formula	symmetry	method	electrons per atom (filled shells, Mn 3d)	band centre from the Fermi level (filled shells, Mn 3d) [eV]	electrons per atom (filled shells, Pt 5d)	band centre from the Fermi level (filled shells, Pt 5d) [eV]	electrons per atom (filled shells, O 2p)	band centre from the Fermi level (filled shells, O 2p) [eV]
trigonal MgMnPtO₆	P3̄1c	r²SCAN	4.8	-3.89	7.3	-4.83	4.9	-3.49